DFT results

Crystal; Case; Functional; Remark; ΔE_seg, most stable site, referenced to the like site in bulk NiSi (negative for binding) [eV]
aluminum substituted for nickel at the (111) twin boundary in MnP-structured NiSi; solute coverage of 0.88 nm⁻²; RPBE; not checked against measurements; -1.16